Computed values

We ran r2SCAN+rVV10 on amorphous germanium-arsenic-phosphorus-selenium (16 at.% Ge, 44 at.% As, 7 at.% P and 33 at.% Se) (remark: a learned potential made the glass; this method failed its lab check; its conductivities tend to be low) and found that its Allen-Feldman thermal conductivity (600 K) is 0.165 W/(m K).
When amorphous germanium-antimony-tellurium-selenium (18 at.% Ge, 34 at.% Sb, 23 at.% Te and 25 at.% Se) is calculated with r2SCAN+rVV10 (remark: a learned potential made the glass; this method failed its lab check; its conductivities tend to be low), the Allen-Feldman thermal conductivity (100 K) is 0.149 W/(m K), the Allen-Feldman thermal conductivity (150 K) is 0.156 W/(m K), the Allen-Feldman thermal conductivity (200 K) is 0.158 W/(m K), the Allen-Feldman thermal conductivity (250 K) is 0.160 W/(m K), the Allen-Feldman thermal conductivity (400 K) is 0.161 W/(m K) and the Allen-Feldman thermal conductivity (500 K) is 0.161 W/(m K).
We ran r2SCAN+rVV10 on amorphous silicon-antimony-tellurium (13 at.% Si, 51 at.% Sb and 36 at.% Te) (remark: a learned potential made the glass; this method failed its lab check; its conductivities tend to be low) and found that its Allen-Feldman thermal conductivity (600 K) is 0.141 W/(m K).
We ran r2SCAN+rVV10 on amorphous Zr-Lu-La-Hf-O (cation ratio Zr:Lu:La:Hf = 64:18:13:5) (remark: a learned potential made the glass; this method failed its lab check; its conductivities tend to be low) and found that its Allen-Feldman thermal conductivity (600 K) is 0.989 W/(m K).
We ran r2SCAN+rVV10 on amorphous Al-Hf-La-O (cation ratio Al:Hf:La = 47:36:17) (remark: a learned potential made the glass; this method failed its lab check; its conductivities tend to be low) and found that its Allen-Feldman thermal conductivity (100 K) is 0.361 W/(m K), its Allen-Feldman thermal conductivity (150 K) is 0.519 W/(m K), its Allen-Feldman thermal conductivity (200 K) is 0.643 W/(m K), its Allen-Feldman thermal conductivity (250 K) is 0.735 W/(m K), its Allen-Feldman thermal conductivity (400 K) is 0.890 W/(m K) and its Allen-Feldman thermal conductivity (500 K) is 0.940 W/(m K).
We ran r2SCAN+rVV10 on amorphous Zr-Ta-Nb-Ti-O (cation ratio Zr:Ta:Nb:Ti = 55:31:7:7) (remark: a learned potential made the glass; this method failed its lab check; its conductivities tend to be low) and found that its Allen-Feldman thermal conductivity (100 K) is 0.429 W/(m K), its Allen-Feldman thermal conductivity (150 K) is 0.603 W/(m K), its Allen-Feldman thermal conductivity (200 K) is 0.731 W/(m K), its Allen-Feldman thermal conductivity (250 K) is 0.824 W/(m K), its Allen-Feldman thermal conductivity (400 K) is 0.977 W/(m K) and its Allen-Feldman thermal conductivity (500 K) is 1.03 W/(m K).
We ran r2SCAN+rVV10 on amorphous Ta-Y-Zr-O (cation ratio Ta:Y:Zr = 58:34:8) (remark: a learned potential made the glass; this method failed its lab check; its conductivities tend to be low) and found that its Allen-Feldman thermal conductivity (100 K) is 0.391 W/(m K), its Allen-Feldman thermal conductivity (150 K) is 0.534 W/(m K), its Allen-Feldman thermal conductivity (200 K) is 0.638 W/(m K), its Allen-Feldman thermal conductivity (250 K) is 0.714 W/(m K), its Allen-Feldman thermal conductivity (400 K) is 0.838 W/(m K) and its Allen-Feldman thermal conductivity (500 K) is 0.878 W/(m K).
When amorphous Si30.1Al11.1O22.3N36.4 is calculated with r2SCAN+rVV10 (remark: a learned potential made the glass; this method failed its lab check; its conductivities tend to be low), the Allen-Feldman thermal conductivity (600 K) is 1.59 W/(m K).